First-principles data

Q: What does r2SCAN shifted to the HSE06 gap give for Ca2CeHfAs4 in No. 10?
A: The refractive index at long wavelengths is 4.20, the electronic permittivity is 17.6, the refractive index at 589 nm is 3.25, the birefringence at long wavelengths is 0.634, the birefringence at 589 nm is 0.227 and the onset of direct absorption at 1 per μm is 0.71 eV.

Task: estimate the DFT-r2SCAN result for NaIrAs in No. 129.
Answer: mean interband ε2 from 800 to 2500 nm 8.1

Task: estimate the DFT-r2SCAN result for Ag5Al2 in No. 12.
Answer: mean interband ε2 from 800 to 2500 nm 19

Task: estimate the DFT-r2SCAN result for Mg3In2Bi in No. 123.
Answer: permittivity at 633 nm (ε1) -14 and permittivity at 633 nm (ε2) 25

Q: What does r2SCAN+rVV10 shifted to the HSE06 gap give for C16H12N2O5 in No. 2?
A: The refractive index at long wavelengths is 1.82, the electronic permittivity is 3.31, the refractive index at 589 nm is 1.92, the birefringence at long wavelengths is 0.234, the birefringence at 589 nm is 0.261 and the onset of direct absorption at 1 per μm is 2.20 eV.

Q: What does DFT-r2SCAN give for V2MoRh in P4/mmm?
A: The nearest neighbours (V–Mo) is 2.60 Å and the nearest neighbours (V–Rh) is 2.66 Å.

Q: What does DFT-r2SCAN give for Mg2Ni2In in No. 15?
A: The resistivity times mean free path along worst axis is 29.7 ×10⁻¹⁶ Ω m².

Q: What does DFT-r2SCAN give for Sc2ZrAu4Zn2 in No. 38?
A: The plasma frequency is 3.04 eV, the rms Fermi velocity is 3.32 ×10⁵ m/s, the resistivity times mean free path is 19.4 ×10⁻¹⁶ Ω m², the lowest plasma frequency is 2.08 eV, the highest plasma frequency is 4.25 eV and the resistivity times mean free path along best axis is 10.1 ×10⁻¹⁶ Ω m².

Task: estimate the r2SCAN+U result for HgCoNpO6 in P-31c.
Answer: energy of formation -1.7 eV per atom

Task: estimate the r2SCAN+rVV10 result for ordered CdTe0.75S0.25 in No. 31.
Answer: elastic constant (C11) 65.8 GPa, elastic constant (C12) 39.7 GPa, elastic constant (C13) 33.2 GPa, elastic constant (C22) 65.6 GPa, elastic constant (C23) 32.9 GPa and elastic constant (C33) 77.8 GPa

Q: What does DFT-r2SCAN give for Sc3Ga4 in No. 71?
A: The mean Bader charge (Sc) is 1.40 e and the mean Bader charge (Ga) is -1.05 e.

Q: What does r2SCAN+U give for BaV8O16 in No. 2?
A: The elastic constant (C44) is 21.4 GPa, the elastic constant (C55) is 75.8 GPa, the elastic constant (C66) is 88.4 GPa, the elastic constant (C14) is -10.1 GPa, the elastic constant (C15) is 2.3 GPa and the elastic constant (C16) is 0.6 GPa.

Task: estimate the r2SCAN+rVV10 result for In2SnSe4 in C2/m.
Answer: colour CIELAB (L*) 67, colour CIELAB (a*) -1, colour CIELAB (b*) -3 and colour CIELAB (C*) 3

Task: estimate the DFT-HSE06 result for La6Sb5As in No. 12.
Answer: calculated band gap with spin-orbit coupling 0.00 eV

Task: estimate the DFT-r2SCAN result for Ca3Zn2 in No. 71.
Answer: permittivity at 633 nm (ε1) -12 and permittivity at 633 nm (ε2) 9.2

Q: What does r2SCAN+rVV10 give for TlNpBr4 in No. 15?
A: The hole mass (along b) is 3.5 m_e and the hole mass (along a) is 16 m_e.

Q: What does DFT-HSE06 give for YScOsO6 in No. 163?
A: The calculated least direct gap is 0.60 eV.

Task: estimate the r2SCAN+rVV10 result for C10H8CdN6S2 in No. 64.
Answer: bulk modulus 15 GPa

Q: What does r2SCAN+rVV10 give for LaSnTe in No. 129?
A: The unscreened plasma energy of free electrons is 4.60 eV, the least unscreened plasma energy over polarisations is 2.31 eV, the lowest plasmon is 14.56 eV, the sunlight absorbed by an opaque piece is 52 %, the daylight through a 10 nm film is 53 % and the width of hyperbolic range is 0.50 eV.

Task: estimate the r2SCAN+rVV10 result for C2H5F6N2Sb in No. 14.
Answer: energy of formation -1.3 eV per atom

Task: estimate the r2SCAN+rVV10 result for CmHAt2 in No. 194.
Answer: energy above hull 0.0 meV/atom, density 9.48 g/cm³, net moment 0.00 μB per formula unit and formation energy with spin-orbit coupling -1.011 eV/atom

Task: estimate the DFT-r2SCAN result for RhPdAuSn in No. 216.
Answer: calculated band gap with spin-orbit coupling 0.00 eV

Task: estimate the DFT-r2SCAN result for Ta2Mn5AlB2 in No. 127.
Answer: log moment slope with log volume 2.11 and hydrostatic bulk modulus 187 GPa

Task: estimate the DFT-r2SCAN result for Sn3O4 in No. 135.
Answer: electron mass (in the ab plane) 0.33 m_e and electron mass (along c) 0.40 m_e